According to RPBE//rev-vdW-DF2, the reaction Ru(Me-amd)2(CO)2* → Ru(Me-amd)2(CO)* + CO* on Al/Ru-terminated RuAl(110) (Me-amd: N,N'-dimethylacetamidinate) (remark: the barrier may be too low, as DFT didn't follow the whole path) has an activation barrier from the adsorbed reactant of 0.07 eV and an energy of the transition state relative to the gas-phase reactant of -0.58 eV. At the optB88-vdW//rev-vdW-DF2 level, H transfer from adsorbed Mo(N(CH3)2)4 to the surface to form Mo(CH3NCH2)(N(CH3)2)3* + H* on Mo(321) already covered with 10.8 O atoms/nm² (1.67 nm² surface supercell) (remark: the same calculation in rev-vdW-DF2 missed its lab check on clean surfaces' barriers; the layer rearranges into a higher form than its reference, and a lower one may exist) shows an activation barrier from the adsorbed reactant of 0.65 eV, an energy of the transition state relative to the gas-phase reactant of -2.95 eV and an energy of the transition state less that on the clean surface, both relative to the gas of 0.79 eV. According to rev-vdW-DF2, conversion of the ring species cyclo[C(CH2CH2)CHCHCHCH]* to cyclo[C(CH2CH)CHCHCHCH]* with release of H* onto Ir(100) (remark: this method missed its lab check) has an activation barrier from the adsorbed reactant of 0.14 eV. According to rev-vdW-DF2, the reaction chd* → cyclo[CH2CHCHCHCHCH]* + H* on Ru(0001) precovered with 2.9 tmm per nm² (1.02 nm² cell, chd: 1,3-cyclohexadiene, tmm: trimethylenemethane) (remark: this method missed its lab check on clean surfaces' barriers) has an activation barrier from the adsorbed reactant of 0.82 eV and an energy of the transition state relative to the gas-phase reactant of 0.42 eV. According to r2SCAN+rVV10//rev-vdW-DF2, the reaction TaH2Cp2* → TaH2(Cp)* + (Cp)* on N-terminated ε-TaN(10-11) (remark: the same calculation in rev-vdW-DF2 missed its lab check; an adsorbate's ring lies on the surface, and has nearly left its metal) has an activation barrier from the adsorbed reactant of 0.57 eV. At the rev-vdW-DF2 level, the reaction Si2Cl6* → 2 SiCl3* on Co/Si-terminated CoSi(100) precovered with 6.8 Cl per nm² (1.17 nm² surface supercell) (remark: this method missed its lab check on clean surfaces' barriers; the layer rearranges into a higher form than its reference, and a lower one may exist; only an estimate, as no saddle converged) shows an activation barrier from the adsorbed reactant of 3.54 eV and an energy of the transition state relative to the gas-phase reactant of 3.07 eV. At the optB88-vdW//rev-vdW-DF2 level, the reaction Al(N(CH3)2)(acac)* → Al(N(CH3)2)* + acac* on Al/Cu-terminated θ-CuAl2(101) (acac: acetylacetonate) (remark: the same calculation in rev-vdW-DF2 missed its lab check; DFT didn't follow the whole path) shows an activation barrier from the adsorbed reactant of 1.49 eV. According to r2SCAN+rVV10//rev-vdW-DF2, CHNH* → CH* + NH* on the (110) face of NiAl, Al/Ni-terminated, with 5.3 Al(CH3) nm⁻² preadsorbed (0.94 nm² surface supercell) (remark: the same calculation in rev-vdW-DF2 missed its lab check on clean surfaces' barriers) has an activation barrier from the adsorbed reactant of 1.37 eV and an energy of the transition state less that on the clean surface, both relative to the gas of 0.53 eV. According to optB88-vdW//rev-vdW-DF2, the reaction ScCp2Cl* → Sc(cyclo[CCHCHCHCH])CpCl* + H* on Al/Sc-terminated Al3Sc(111) precovered with 15.3 Al per nm² (2.03 nm² surface supercell) (remark: the same calculation in rev-vdW-DF2 missed its lab check on clean surfaces' barriers; the surface itself rearranges; the layer rearranges into a higher form than its reference, and a lower one may exist) has an activation barrier from the adsorbed reactant of 1.55 eV. According to rev-vdW-DF2, the reaction Hf(MeCp)N* → HfN* + (MeCp)* on Hf/N-terminated HfN(100) (remark: this method missed its lab check; DFT didn't follow the whole path) has an activation barrier from the adsorbed reactant of 1.03 eV. According to optB88-vdW//rev-vdW-DF2, the reaction Al(CH3)Cl* → Al(CH3)* + Cl* on Rh(100) (remark: the same calculation in rev-vdW-DF2 missed its lab check; the path may rise further; only an estimate, as no saddle converged) has an activation barrier from the adsorbed reactant of 0.40 eV. According to RPBE//rev-vdW-DF2, the reaction Ti(CH3)Cp2* → Ti(CH3)(Cp)* + (Cp)* on Si/Ti-terminated Ti5Si3(0001) (remark: the program warned about an electronic state; an adsorbate's ring lies on the surface, and has nearly left its metal; an earlier saddle may be higher) has an activation barrier from the adsorbed reactant of 0.44 eV. At the optB88-vdW//rev-vdW-DF2 level, the reaction Si2H6* → 2 SiH3* on Si-terminated tetragonal WSi2(112) precovered with 4.8 CH3 per nm² (1.24 nm² surface supercell) (remark: the same calculation in rev-vdW-DF2 missed its lab check on clean surfaces' barriers; the barrier may be too high, as the path starts above the reactants' lowest state; the layer rearranges into a higher form than its reference, and a lower one may exist) shows an activation barrier from the adsorbed reactant of 1.78 eV, a reverse activation barrier from the separately adsorbed products of 1.68 eV, an energy of the transition state relative to the gas-phase reactant of 1.44 eV and an energy of the transition state less that on the clean surface, both relative to the gas of 1.25 eV. At the optB88-vdW//rev-vdW-DF2 level, Al(CH3)2Cl(ads) → Al(CH3)Cl(ads) + CH3(ads) on Al3Ta(110) (Al termination, Br precoverage 7.2 nm⁻²) (1.4 nm² surface supercell) (remark: the same calculation in rev-vdW-DF2 missed its lab check on clean surfaces' barriers; the surface itself rearranges; the layer rearranges into a lower form than its reference; the barrier may be far too high, as the path may not begin at the reactant's lowest pose; counts from the reactant's rearranged layer; the top may be too high, as its layer is in a higher form than the reactant's; may include a further rebuilding of the surface) shows an activation barrier from the adsorbed reactant of 1.35 eV. At the RPBE//rev-vdW-DF2 level, SiH2Cl2* dissociation to SiH2Cl* + Cl* on the (110) face of Si-terminated Mo3Si carrying 3.0 CO per nm² (1.35 nm² surface supercell) (remark: an adsorbed state may be short-lived; it may split as it lands) shows an activation barrier from the adsorbed reactant of 0.38 eV. At the RPBE//rev-vdW-DF2 level, the reaction Si2H6* → SiH3SiH2* + H* on Si-terminated CoSi2(111) precovered with 2.7 Me-amd per nm² (1.49 nm² cell, Me-amd: N,N'-dimethylacetamidinate) (remark: the layer has a lower arrangement that the search missed) shows an activation barrier from the adsorbed reactant of 1.46 eV and an energy of the transition state relative to the gas-phase reactant of 1.31 eV.